Simulation summary

| Formula | Symmetry | System | Method | Remark | Result | observed |
|---|---|---|---|---|---|---|
| Al2GaP2As | P3m1 | -1% uniaxial deformation along [11-20] | GGA-PBEsol | - | lowest optical phonon at the zone centre (negative if imaginary) 65.64 cm⁻¹; mean lattice thermal conductivity at 300 K 38.00 W/(m K); lattice thermal conductivity across the c axis at 300 K 42.48 W/(m K); lattice thermal conductivity along the c axis at 300 K 29.04 W/(m K); mean lattice thermal conductivity at 300 K with a single isotope of each element 38.52 W/(m K) | - |
| Zr3CN2 | Immm | - | PET-OMat-S (machine-learned potential) | - | lowest optical phonon at the zone centre (negative if imaginary) 174.5 cm⁻¹ | - |
| Sc4AsSb2Bi | P2/m | -3.6% biaxial strain parallel to (001), zero out-of-plane strain | PET-OMAD-S (machine-learned potential) | - | lowest optical phonon at the zone centre (negative if imaginary) 51.84 cm⁻¹ | - |
| CrV3 | P4/mmm | with the lattice vectors of Ta3Cr | optPBE-vdW | doubtful | lowest optical phonon at the zone centre (negative if imaginary) 105.6 cm⁻¹ | - |
| TaZr2Mn | Immm | on the lattice of TaNb2Mn | HSE | - | lowest optical phonon at the zone centre (negative if imaginary) 100.9 cm⁻¹ | - |
| skippenite (Bi2Se2Te) | - | shear strain of +1.2% between the [1-100] and [11-20] directions | rVV10 | - | lowest optical phonon at the zone centre (negative if imaginary) 40.40 cm⁻¹ | - |
| beta-ZrNBr | - | - | DFT-LDA | - | lowest optical phonon at the zone centre (negative if imaginary) 87.31 cm⁻¹ | - |
| ordered Cd0.6Hg0.4Se | R3m | +1% biaxial strain parallel to (10-10), zero out-of-plane strain | GGA-PBEsol | - | lowest optical phonon at the zone centre (negative if imaginary) 18.96 cm⁻¹ | - |
| NiBaO2 | Cmcm | - | HSE | - | lowest optical phonon at the zone centre (negative if imaginary) -26.07 cm⁻¹ | - |
| Hg2MgS3 | Cc | +1.2% uniaxial deformation along [010] | HSE | - | lowest optical phonon at the zone centre (negative if imaginary) 27.29 cm⁻¹ | - |
| ilmenite-type MgGeO3 | - | ε = -3% along [0001], all other strain components zero | GGA-PBEsol | - | lowest optical phonon at the zone centre (negative if imaginary) 205.3 cm⁻¹; mean electronic relative permittivity 3.663; long-wavelength refractive index (mean over directions) 1.914; birefringence (extraordinary less ordinary index) -0.102 | unstrained MgGeO3 (phase not stated): refractive index = 1.759 (at 589 nm, greatest principal value) |
| C49 HfSi2 | Cmcm | at 4 GPa | r²SCAN | - | lowest optical phonon at the zone centre (negative if imaginary) 120.2 cm⁻¹ | - |
| Pb3Mg2S3Se2 | R-3m | (10-10) in-plane biaxial strain of +2% | GGA-PBEsol | - | lowest optical phonon at the zone centre (negative if imaginary) 32.74 cm⁻¹ | - |
| ordered CdS0.6Te0.4 | R3m | - | PET-OMAD-S (machine-learned potential) | - | lowest optical phonon at the zone centre (negative if imaginary) 21.76 cm⁻¹; mean lattice thermal conductivity at 300 K 2.493 W/(m K); lattice thermal conductivity across the c axis at 300 K 2.777 W/(m K); mean lattice thermal conductivity at 300 K with a single isotope of each element 2.533 W/(m K) | - |
| GaInRb2H4 | Amm2 | - | GGA-PBEsol | - | lowest optical phonon at the zone centre (negative if imaginary) 61.83 cm⁻¹ | - |
| AuV2 | C2/m | -0.8% uniaxial deformation along [001] | GGA-PBEsol | - | lowest optical phonon at the zone centre (negative if imaginary) 99.07 cm⁻¹ | - |